According to LDA, manganese ditelluride (space group Cmce) ((001) biaxial strain, ε∥ = +1.6%, ε⊥ = 0) has a magnetic moment of 0.78 μB per atom.